First-principles data

Formula & Symmetry & Case & Functional & Result \\
\hline
Al$_2$GaAs$_2$Sb (010) & #44 & 6.2 Å film & DFT-HSE06 & mean nearest-neighbor separation 2.488 Å; distance between the top and bottom atomic planes of the slab 4.578 Å; shortest interatomic distance 2.446 Å \\
Zn$_3$Cu$_2$PtHf$_3$ (10$\bar{1}$0) & #189 & 11.8 Å film & GAM & vacuum work function 3.7 eV \\
AgPd$_2$Sb & #225 & - & DFT-PBEsol & compression modulus 146 GPa \\
nickel trialuminide & #47 & Al-site Ge (next to 10 Al and 2 Ni), 1 in 24 & DFT-PBEsol & substitution energy 0.3 eV \\
Cu$_3$NiSc$_4$ & #123 & - & HISS & density of states within about 0.4 eV of the Fermi energy 0.540 states/eV per atom \\
wurtzite gallium mononitride & - & Ga-site Rh, 1 in 18 & DFT-PBEsol & total spin magnetic moment of the cell 2 μ_B; largest on-site spin moment 0.957 μ_B \\
Ga4BAs4Sb & R3m & (11-20) surface, 7.9 Å film & DFT-r2SCAN & γ$_{surf}$ 0.5 J/m2 \\
Pt$_3$SrP & #6 & - & v2-sregTM & density of states within about 0.4 eV of the Fermi energy 0.498 states/eV per atom \\